Formula, Space group, System, Functional, Remark, Isotropic ²⁹Si hyperfine coupling a [MHz], Axial ²⁹Si hyperfine coupling b (A∥ = a + 2b) [MHz]
4H-carborundum, #186, "vanadium substitutional on Si complexed with a Be substitutional on Si, 4H polytype, charge -2, spin 1/2, on the hexagonal site of Si and the quasi-cubic site of Si, about Cs symmetry, nucleus: Si with 4 C at 1.85 to 1.89 Å, 2.96 Å from the atom with the most spin, mean of 2 alike", DD-PBE0 on HSE06 geometries, the isotropic part lacks core polarization, -28.8, -1.51
hafnon (hafnium(IV) silicate), -, "Co substitutional on Hf (Co(Hf)), charge -2, spin 3/2, about Cs symmetry, nucleus: Si with 4 O at 1.60 to 1.63 Å, 3.49 Å from the atom with the most spin", HSE06, the isotropic part lacks core polarization, -3.02, -0.53
zinc blende Si0.5Ge0.5, -, "Cr at an interstitial site (Cr(i)), an ordered alloy, charge +1, spin 5/2, about Td symmetry, nucleus: Si with 4 Ge at 2.39 to 2.47 Å and 1 Cr at 2.51 Å, 2.51 Å from the atom with the most spin, mean of 4 alike", DD-PBE0 on HSE06 geometries, the isotropic part lacks core polarization, 7.26, 0.65
diamond cubic elemental silicon, -, "Ni at an interstitial site complexed with Se at a substitutional site (Ni(i)–Se(Si)), charge +1, spin 1/2, about Cs symmetry, nucleus: Si with 3 Si at 2.33 to 2.35 Å and 1 Se at 2.46 Å, 4.14 Å from the atom with the most spin", DD-PBE0 on HSE06 geometries, probably depends on the cell's size; the isotropic part lacks core polarization, -15.7, -10.7
h-boron nitride, #194, "Si substitutional on B complexed with a Be substitutional on B (Si(B)–Be(B)), at the measured lattice, charge -1, spin 1/2, about C1 symmetry, nucleus: Si with 3 N at 1.66 to 1.70 Å, part of the defect and with the most spin", PBEsol on HSE06 geometries, this charge is never the stable one; the isotropic part lacks core polarization, -642, -53.2
β-trisilicon tetranitride, -, "Sc substitutional on Si (Sc(Si)), charge 0, spin 1/2, about Cs symmetry, nucleus: Si with 4 N at 1.66 to 1.77 Å, 3.61 Å from the atom with the most spin, mean of 2 alike", PBEsol on HSE06 geometries, the isotropic part lacks core polarization, 3.48, -0.21
quartz (silicon(IV) oxide), #154, "interstitial O complexed with a Hf substitutional on Si (O(i)–Hf(Si)), charge +2, spin 1, about C1 symmetry, nucleus: Si with 4 O at 1.56 to 1.90 Å, 2.73 Å from the atom with the most spin", HSE06, the isotropic part lacks core polarization, -12.3, -2.87
orthorhombic disilicon dinitride oxide, #36, "Cr substitutional on Si (Cr(Si)), charge -1, spin 3/2, about C1 symmetry, nucleus: Si with 1 O at 1.64 Å and 3 N at 1.69 to 1.74 Å, 2.99 Å from the atom with the most spin", DD-PBE0 on HSE06 geometries, the isotropic part lacks core polarization, -8.37, -0.73
zircon-type ZrSiO4, -, "H at an interstitial site complexed with an Al substitutional on Si (H(i)–Al(Si)), charge -1, spin 1/2, about C1 symmetry, nucleus: Si with 4 O at 1.62 to 1.63 Å, 2.98 Å from the atom with the most spin", PBEsol on HSE06 geometries, this charge is never the stable one; the isotropic part lacks core polarization, -1.16, -0.27